Calculated properties

formula; space group; system; functional; remark; result
La2Ti4CoIr3; Amm2; -; GGA-PBEsol; -; calculated band gap Eg 0.0 eV
HfCu6Ga; P4/mmm; in the HfRh6Ga lattice; WC; -; near-Fermi-level density of states (DOS, window half-width ≈ 0.2 eV) 0.623 states/eV per atom
Si5C; P3m1; ε_biax = +1.6% in the (0001) plane; Tersoff (force field); -; lowest zone-center optical phonon frequency (negative if imaginary) 133.2 cm^-1
Ba3SrHf2Se4S4; P1; -; r2SCAN meta-GGA; doubtful; hole effective mass (harmonic mean over directions) 1.585 mₑ
HfAg2; P6/mmm; in the HfCu2 lattice; r2SCAN meta-GGA; -; "near-Fermi-level density of states (DOS, window half-width ≈ 0.2 eV) 0.463 states/eV per atom; mean Fermi speed 5.414 10⁵ m/s; direction-averaged ωp 5.395 eV; ħω_p,ab 5.032 eV; c-axis Drude plasma frequency 6.057 eV; (ρλ)_avg over directions 10.90 10⁻¹⁶ Ω m²"
PdIn2; I4/mcm; ε_biax = -0.8% in the (100) plane; GGA-PBEsol; without LO-TO splitting; highest phonon wavenumber at q = 0 (without LO–TO splitting) 215 cm^-1
IrCu; Pm-3m; -; HSE06 hybrid DFT; without LO-TO splitting; highest phonon wavenumber at q = 0 (without LO–TO splitting) 256 cm^-1
CaAg4P2; Cmmm; -; HISS; -; calculated band gap Eg 0.0 eV
Zr3VCN; Imm2; -; MACE-MPA-0 (machine-learned potential); -; lowest zone-center optical phonon frequency (negative if imaginary) 109.6 cm^-1
InGaSeTe; P3m1; ε_biax = -0.5% in the (0001) plane; MACE-MPA-0+D3(BJ) (machine-learned potential); -; "strain-induced change in total energy 0.351 meV atom⁻¹; average in-plane stress (tensile positive) -0.381 GPa"
Mg3Cd2HgS6; P3m1; -; GGA-PBEsol; -; "single-crystal elastic constant C13 43.57 GPa; single-crystal elastic constant C33 86.79 GPa; single-crystal elastic constant C44 15.34 GPa; isotropic Poisson ratio (VRH) 0.368; speed of sound (longitudinal, polycrystalline) 4.502 km/s; S-wave velocity of the polycrystalline material 2.056 km/s"
Li2TeIBr5; Cm; +2% strain along the [100] axis, no transverse cell relaxation; HSE06+D3; without LO-TO splitting; highest phonon wavenumber at q = 0 (without LO–TO splitting) 259 cm^-1
BSH; P21/m; on the lattice of BSF; DFT-LDA; -; lowest zone-center optical phonon frequency (negative if imaginary) 77.50 cm^-1
Hf2ZrTiN4; Cmmm; -; PET-MAD-S 1.6 (machine-learned potential); -; heat of formation -1.9 eV/atom
AgCuAl2; Cm; -; SevenNet-0 (machine-learned potential); -; "G_VRH 17.98 GPa; VRH-averaged elastic modulus E 51.15 GPa; isotropic Poisson ratio (VRH) 0.423; speed of sound (longitudinal, polycrystalline) 4.671 km/s; S-wave velocity of the polycrystalline material 1.708 km/s; ΘD (elastic) 233.2 K"
MgZnO2; C222; -; PET-MAD-S 1.6 (machine-learned potential); -; "average κL at 300 K 28.20 W m⁻¹ K⁻¹; average lattice thermal conductivity of the isotopically pure crystal at 300 K 30.08 W m⁻¹ K⁻¹"
NiTe; R-3m; +1% uniaxial strain along [1-100]; r2SCAN+D3(BJ); -; mean strain normal to the load axis -0.321 %
Cs3Na3P2; R-3m; -; PET-OMat-S (machine-learned potential); -; lowest zone-center optical phonon frequency (negative if imaginary) 17.27 cm^-1
CsK2F3; P-3m1; -; GGA-PBEsol; doubtful; hole effective mass (harmonic mean over directions) 4.240 mₑ
MgIr2; Fd-3m; -; r2SCAN meta-GGA; -; "a 7.317 angstrom; D_calc 13.86 g/cm³; avg. NN distance rNN 2.736 angstrom"
Ti4Al; I4/m; on the lattice of Zr4Al; HSE06 hybrid DFT; -; calculated band gap Eg 0.0 eV
Cd2HgZnSe2S2; Pmm2; -; OFR2; -; mean atomic volume 25 Å^3/atom
FeSi-type RuSi; -; ε_biax = -1% in the (111) plane; r2SCAN meta-GGA; -; lowest zone-center optical phonon frequency (negative if imaginary) 166.7 cm^-1
hcp Al; -; -; GGA-PBEsol; -; ρλ figure of merit for c-axis transport 4.303 10⁻¹⁶ Ω m²